{"compound": "Ir2AsO5", "space_group": "Pnma", "method": "r2SCAN", "magnetic moment per atom [μB/atom]": 0.00}
{"compound": "LaMgTiN3", "space_group": "Pnma", "method": "r2SCAN", "magnetic moment per atom [μB/atom]": 0.00}
{"compound": "MoReC", "space_group": "P63mc", "method": "r2SCAN", "magnetic moment per atom [μB/atom]": 0.00}
{"compound": "RbZnSb", "space_group": "P63/mmc", "method": "r2SCAN+rVV10", "magnetic moment per atom [μB/atom]": 0.00}
{"compound": "WMn2AlC", "space_group": "P4/mmm", "method": "r2SCAN", "magnetic moment per atom [μB/atom]": 0.00}
{"compound": "HgBe3O4", "space_group": "P21", "method": "r2SCAN+rVV10", "magnetic moment per atom [μB/atom]": 0.00}
{"compound": "YSc2Ge", "space_group": "P21/c", "method": "r2SCAN", "remark": "the magnetic order is undecided", "magnetic moment per atom [μB/atom]": 0.28}
{"compound": "KCoO2", "space_group": "P4/nmm", "method": "HSE06", "magnetic moment per atom [μB/atom]": 0.00}
{"compound": "MgHgGe", "space_group": "Pnma", "method": "r2SCAN+rVV10", "magnetic moment per atom [μB/atom]": 0.00}
{"compound": "Be2Mo2BN5", "space_group": "R3m", "method": "r2SCAN", "magnetic moment per atom [μB/atom]": 0.00}
{"compound": "AuGaTiS4", "space_group": "C2/m", "method": "r2SCAN+rVV10", "magnetic moment per atom [μB/atom]": 0.00}
{"compound": "BiScSnO5", "space_group": "P21/m", "method": "r2SCAN+rVV10", "magnetic moment per atom [μB/atom]": 0.00}
{"compound": "nickel orthotellurate", "space_group": "R3", "method": "r2SCAN+U", "magnetic moment per atom [μB/atom]": 0.00}
{"compound": "Mn5AgGe4", "space_group": "P4/nmm", "method": "r2SCAN", "remark": "the magnetic order is undecided", "magnetic moment per atom [μB/atom]": 0.00}
{"compound": "Fe3Ga5O12", "space_group": "P-3m1", "method": "HSE06", "magnetic moment per atom [μB/atom]": 0.00}
{"compound": "YZnGaO4", "space_group": "P1", "method": "r2SCAN", "magnetic moment per atom [μB/atom]": 0.00}
{"compound": "Ni3PdSb3", "space_group": "R-3m", "method": "r2SCAN", "magnetic moment per atom [μB/atom]": 0.00}
{"compound": "Tl3MnO4", "space_group": "P63", "method": "r2SCAN+U+rVV10", "magnetic moment per atom [μB/atom]": 0.25}
{"compound": "TiSO4", "space_group": "P-42m", "method": "r2SCAN+U+rVV10", "remark": "the magnetic order is undecided", "magnetic moment per atom [μB/atom]": 0.04}
{"compound": "CoRhZrTe6", "space_group": "P-31m", "method": "r2SCAN+rVV10", "magnetic moment per atom [μB/atom]": 0.00}
{"compound": "Ca2Au2O3", "space_group": "Cmcm", "method": "r2SCAN", "magnetic moment per atom [μB/atom]": 0.00}
{"compound": "germanium nitride", "space_group": "I-43d", "method": "r2SCAN", "magnetic moment per atom [μB/atom]": 0.00}
{"compound": "ordered Sn0.5Ge0.5As", "space_group": "I-42d", "method": "r2SCAN", "magnetic moment per atom [μB/atom]": 0.00}
{"compound": "GeSi2Te5", "space_group": "C2/m", "method": "r2SCAN+rVV10", "magnetic moment per atom [μB/atom]": 0.00}
{"compound": "Ga6Se", "space_group": "P4/mmm", "method": "r2SCAN", "magnetic moment per atom [μB/atom]": 0.00}
{"compound": "LuOsPd", "space_group": "Pnma", "method": "r2SCAN", "magnetic moment per atom [μB/atom]": 0.00}
{"compound": "Zn2TiTe4", "space_group": "Pnnm", "method": "r2SCAN+rVV10", "remark": "the magnetic order is undecided", "magnetic moment per atom [μB/atom]": 0.01}
{"compound": "CuTi2SbO6", "space_group": "P-3", "method": "r2SCAN+rVV10", "magnetic moment per atom [μB/atom]": 0.00}
{"compound": "La2NiSnS6", "space_group": "Pmc21", "method": "r2SCAN+rVV10", "magnetic moment per atom [μB/atom]": 0.00}
{"compound": "LaPaB8", "space_group": "P42/mnm", "method": "PBEsol", "magnetic moment per atom [μB/atom]": 0.00}
{"compound": "TlGeSe3", "space_group": "P31", "method": "r2SCAN", "magnetic moment per atom [μB/atom]": 0.00}
{"compound": "TiNb2Fe2Co2Zn", "space_group": "P-4m2", "method": "r2SCAN", "magnetic moment per atom [μB/atom]": 0.00}